## α-Si<sub>3</sub>N<sub>4</sub>, B-for-Si substitution (BSi) (site 2 of 2), 1-in-12 replacement
DFT (LDA) results
remark: doubtful
net spin magnetic moment per cell: 0.335 Bohr magnetons
largest atomic spin magnetic moment: 0.045 Bohr magnetons

## cubic Ag<sub>2</sub>O (space group Pn-3m), N-for-O substitution (NO), 1-in-8 replacement
DFT (PBEsol) results
substitution energy E<sub>sub</sub>: 2.68 eV

## ZrNbN<sub>2</sub> (zirconium niobium nitride) (space group P-6m2), (11-20) surface, 6.1-Å-thick slab
MACE-MPA-0 (machine-learned potential) results
surface energy per unit area: 2.07 J m⁻²

## Co<sub>2</sub>NiSi<sub>6</sub> (cobalt nickel silicide) (space group I4/mmm), (100) surface, 3.8-Å-thick slab
DFT (LDA) results
remark: doubtful: the cell's symmetry or starting geometry may have kept it from a lower structure
vacuum work function: 4.90 eV